r²SCAN gives Ca3PbS4 (P4/mmm) (at 4 GPa) a mean atomic volume of 23 Å³/atom.